- CsLuW2O8 (space group P2/c): r²SCAN effective electron mass at 4° to the ab-plane normal 3.2 m₀, electron effective mass along b 5.1 m₀, electron effective mass at 4° from the a axis 12 m₀
- Fe₂RaSe₄ (space group I4/m, tetragonal): r2SCAN+rVV10 in-plane electron effective mass m*ab 2.2 m₀, electron mass parallel to the c-axis 3.0 m₀
- Zr₂AgLi₃S₆ (space group C2/m, monoclinic): r²SCAN electron effective mass along b 0.42 m₀, electron mass parallel to the c-axis 0.77 m₀, effective mass of electrons normal to the (100) plane 30 m₀
- Cu₂GeS₃ (space group Cmc2₁, orthorhombic): r²SCAN electron mass parallel to the c-axis 0.13 m₀, conduction-band effective mass along a 0.22 m₀, electron effective mass along b 0.25 m₀
- Co₂Ti₃SbP₆O₂₄ (space group P1, triclinic): r2SCAN+U electron effective mass along an axis tilted 6 degrees from [111] 19 m₀
- MoLuO₄Br (space group P1̄, triclinic): r²SCAN electron effective mass along an axis tilted 21 degrees from [11̄1] 1.6 m₀, electron effective mass along an axis tilted 19 degrees from [110] 2.2 m₀, electron effective mass along an axis tilted 19 degrees from [11̄1̄] 2.6 m₀
- ordered RbI₀.₅Br₁.₅ (space group P4₂/nmc, tetragonal): r2SCAN+rVV10 in-plane electron effective mass m*ab 41 m₀, electron mass parallel to the c-axis 0.17 m₀
- V₄O₅F₇ (space group P1, triclinic): r2SCAN+U electron effective mass along an axis tilted 7 degrees from [110] 2.2 m₀, electron effective mass along an axis tilted 9 degrees from [11̄0] 2.5 m₀, effective electron mass along c* 14 m₀
- C₁₂H₈CuN₄S₂ (space group C2/c, monoclinic): r2SCAN+rVV10 effective electron mass at 17° to the ab-plane normal 41 m₀
- C3H4EuN4O3 (space group P21/c): r2SCAN+rVV10 conduction-band effective mass 3° off the bc-plane normal 0.66 m₀, electron effective mass along a direction 3° from [001] 0.75 m₀, electron effective mass along b 1.1 m₀
- ErSb₂O₄Cl (space group P4/mmm, tetragonal): r²SCAN in-plane electron effective mass m*ab 0.27 m₀, electron mass parallel to the c-axis 0.36 m₀
- MnCaKCl₅ (space group C2/c, monoclinic): r2SCAN+U+rVV10 conduction-band effective mass 16° off the bc-plane normal 1.3 m₀, electron effective mass along b 1.3 m₀, electron effective mass along a direction 16° from [001] 1.4 m₀